## CoRuSi4 (R-3m, no. 166)
PBE results
length of lattice vector a: 3.758 Å
c-axis length: 20.55 Å
mass density: 5.398 g/cm3
average nearest-neighbor distance: 2.324 Å

## C2SiTi (P63mc, no. 186), under uniaxial strain of -3% in the [0001] direction
PBE results
length of lattice vector a: 3.214 Å
c-axis length: 10.40 Å
mass density: 3.569 g/cm3
average nearest-neighbor distance: 1.923 Å
shortest bond length from Ti to its first coordination sphere: 1.996 Å
longest Ti–X distance (X = first-shell neighbor): 2.039 Å